ωB97M(2)//PBE0-D3(BJ) run on gas-phase reaction SiCl3(NMe2) → SiCl3 + NMe2 (remark: not checked against measurements) finished: bond dissociation energy at 298 K (as an enthalpy) = 416.3 kJ mol⁻¹
PBE0-D3(BJ) run on gas-phase reaction Ag(tfac) → Ag + tfac, tfac: trifluoroacetylacetonato (remark: not checked against measurements) finished: bond dissociation energy at 298 K (as an enthalpy) = 239.4 kJ mol⁻¹, ΔrS(298 K, 1 bar) = 134 J/(mol K)
ωB97M-V//PBE0-D3(BJ) run on gas-phase reaction SiH3(OCH2CF3) → SiH3 + OCH2CF3 (remark: not checked against measurements) finished: bond dissociation energy at 298 K (as an enthalpy) = 464.2 kJ mol⁻¹, reaction Gibbs energy, ΔrG, at T = 298 K and p = 1 bar = 415 kJ mol⁻¹, reaction Gibbs energy, ΔrG, at T = 500 K and p = 1 bar = 379 kJ mol⁻¹, reaction Gibbs energy, ΔrG, at T = 700 K and p = 1 bar = 344 kJ mol⁻¹
PBE0-D3(BJ) run on the gas-phase reaction NbEt5 → NbEt4 + Et (remark: not checked against measurements) finished: bond dissociation energy at 298 K (as an enthalpy) = 172.7 kJ mol⁻¹, ΔrS(298 K, 1 bar) = 245 J/(mol K)
PBE0-D3(BJ) run on gas-phase reaction AlBr3(NH3) → AlBr3 + NH3 (remark: this method missed its lab check) finished: bond dissociation energy at 298 K (as an enthalpy) = 152.6 kJ mol⁻¹, ΔrS(298 K, 1 bar) = 139 J/(mol K)
CCSD(T)//PBE0-D3(BJ) run on gas-phase reaction CoCp(CO)(N2) → CoCp(N2) + CO (remark: a ground state's spin is unsure; a large T1 diagnostic) finished: bond dissociation energy at 298 K (as an enthalpy) = 161.3 kJ mol⁻¹
PBE0-D3(BJ) run on gas-phase reaction AuMe3(C2H4) → AuMe3 + C2H4 (remark: this method missed its lab check) finished: bond dissociation energy at 298 K (as an enthalpy) = 80.6 kJ mol⁻¹, ΔrS(298 K, 1 bar) = 182 J/(mol K)
ωB97M-V//PBE0-D3(BJ) run on gas-phase reaction TiF4(NH3) → TiF4 + NH3 (remark: not checked against measurements) finished: bond dissociation energy at 298 K (as an enthalpy) = 73.1 kJ mol⁻¹, reaction Gibbs energy, ΔrG, at T = 298 K and p = 1 bar = 35 kJ mol⁻¹, reaction Gibbs energy, ΔrG, at T = 500 K and p = 1 bar = 8 kJ mol⁻¹, reaction Gibbs energy, ΔrG, at T = 700 K and p = 1 bar = -18 kJ mol⁻¹
ωB97M-V//PBE0-D3(BJ) run on gas-phase reaction Al(guan)3 → Al(guan)2 + guan, guan: N,N'-diisopropyl-2-dimethylamidoguanidinato (remark: not checked against measurements) finished: bond dissociation energy at 298 K (as an enthalpy) = 467.3 kJ mol⁻¹, reaction Gibbs energy, ΔrG, at T = 298 K and p = 1 bar = 387 kJ mol⁻¹, reaction Gibbs energy, ΔrG, at T = 500 K and p = 1 bar = 334 kJ mol⁻¹, reaction Gibbs energy, ΔrG, at T = 700 K and p = 1 bar = 283 kJ mol⁻¹
r²SCAN-D4//PBE0-D3(BJ) run on gas-phase reaction WBr3 → WBr2 + Br (remark: a ground state's spin is unsure) finished: bond dissociation energy at 298 K (as an enthalpy) = 370.9 kJ mol⁻¹
PBE0-D3(BJ) run on the gas-phase reaction NI2 → NI + I (remark: not checked against measurements) finished: bond dissociation energy at 298 K (as an enthalpy) = 128.0 kJ mol⁻¹, ΔrS(298 K, 1 bar) = 114 J/(mol K)
ωB97M-V//PBE0-D3(BJ) run on gas-phase reaction BF3(NMe3) → BF3 + NMe3 (remark: this method missed its lab check) finished: bond dissociation energy at 298 K (as an enthalpy) = 122.1 kJ mol⁻¹, reaction Gibbs energy, ΔrG, at T = 298 K and p = 1 bar = 70 kJ mol⁻¹, reaction Gibbs energy, ΔrG, at T = 500 K and p = 1 bar = 34 kJ mol⁻¹, reaction Gibbs energy, ΔrG, at T = 700 K and p = 1 bar = 0.0 kJ mol⁻¹
ωB97M(2)//PBE0-D3(BJ) run on the gas-phase reaction InMe2(NEtMe) → InMe(NEtMe) + Me (remark: not checked against measurements) finished: bond dissociation energy at 298 K (as an enthalpy) = 270.3 kJ mol⁻¹
PBE0-D3(BJ) run on gas-phase reaction TeMe(SH) → TeMe + SH (remark: not checked against measurements; spin-orbit coupling is treated only roughly) finished: bond dissociation energy at 298 K (as an enthalpy) = 223.0 kJ mol⁻¹, ΔrS(298 K, 1 bar) = 130 J/(mol K)
ωB97M(2)//PBE0-D3(BJ) run on gas-phase reaction IrCp(CO)(N2) → IrCp(CO) + N2 (remark: not checked against measurements; a ground state's spin is unsure) finished: bond dissociation energy at 298 K (as an enthalpy) = 142.5 kJ mol⁻¹
r²SCAN-D4//PBE0-D3(BJ) run on gas-phase reaction Cr(CO)5(thf) → Cr(CO)5 + THF, thf: tetrahydrofuran (remark: this method missed its lab check) finished: bond dissociation energy at 298 K (as an enthalpy) = 103.5 kJ mol⁻¹